{"compound": "isolated Ru adatom on a pseudomorphic Ni monolayer on Cu(111)", "method": "transition-state theory on PBEsol", "remark": "not checked against measurements; the added element's arrangement is assumed", "adatom hop rate per path along the easy diffusion direction at 25 °C [s⁻¹]": 4.1e+10, "adatom hop rate per path along the easy diffusion direction at 100 °C [s⁻¹]": 9.6e+10}
{"compound": "a single W adatom on Ru(0001) under 1.5% of biaxial compression", "method": "transition-state theory on r2SCAN+rVV10", "remark": "not checked against measurements", "adatom hop rate per path along the easy diffusion direction at 25 °C [s⁻¹]": 24, "adatom hop rate per path along the easy diffusion direction at 100 °C [s⁻¹]": 3900, "adatom hop rate per path along the easy diffusion direction at 250 °C [s⁻¹]": 1.3e+06, "adatom hop rate per path along the easy diffusion direction at 400 °C [s⁻¹]": 3.2e+07}
{"compound": "isolated Mo atom adsorbed on Co(0001) covered by two pseudomorphic Cu overlayers", "method": "transition-state theory on r2SCAN+rVV10 with RPBE's prefactor", "remark": "not checked against measurements; the added element's arrangement is assumed; only a scale, as the barrier is under 3 kT", "adatom hop rate per path along the easy diffusion direction at 25 °C [s⁻¹]": 9.2e+11, "adatom hop rate per path along the easy diffusion direction at 100 °C [s⁻¹]": 9.9e+11, "adatom hop rate per path along the easy diffusion direction at 250 °C [s⁻¹]": 1.1e+12, "adatom hop rate per path along the easy diffusion direction at 400 °C [s⁻¹]": 1.1e+12}